Within DFT-LDA, Sn₃SiS₄Te₄ [P1, triclinic] (remark: doubtful: it includes the strain energy of another functional's geometry) is found to have an energy relative to the composition-weighted average of SiSTe and SnSTe in their P21/c forms of -1.757 meV atom⁻¹.
SrIrPdGa₂(100) surface [P4/nmm, tetragonal] (6.5 Å thick film) was studied in DFT-LDA, where its theoretical band gap equals 0.00 eV.